Q: What does r2SCAN+rVV10 give for an unsupported 6-cation-layer HfO2 (001) slab cleaved from the monoclinic P21/c phase (with 3 adsorbed H2O per face in a 26 Å² surface unit cell) (remark: not checked against measurements; some molecules are loosely bound and turn easily; sensitive to the arrangement of H; the k-mesh can miss a band edge)?
A: The Eea relative to the bulk conduction-band edge (mean of both sides) is 2.46 eV.

Task: estimate the r2SCAN+rVV10 result for a free-standing (111) slab of nonpolar orthorhombic (Pbcn) Hf0.5Zr0.5O2 with 5 cation layers (indices based on a 4.9 × 5.7 × 5.2 Å unit cell, layered Hf/Zr ordering, bare surfaces) (remark: not checked against measurements; it may have no barrier to the lower form; only metastable; the k-mesh can miss a band edge).
Answer: EEA from the bulk CB edge on the high-vacuum-level side of the film 2.63 eV and E_vac − E_CBM(bulk) at the face with the lower vacuum level 2.47 eV

Q: What does one-shot HSE06 on r2SCAN+rVV10 orbitals and geometries give for a Pca2_1 ZrO2 (111) slab in vacuum (4 cation layers) (c as the polar axis, unpassivated) (remark: not checked against measurements; the k-mesh can miss a band edge)?
A: The electron affinity E_vac − EC (bulk EC, surface with positive bound polarization charge) is 2.03 eV and the bulk-referenced electron affinity (negative polarization face) is 3.10 eV.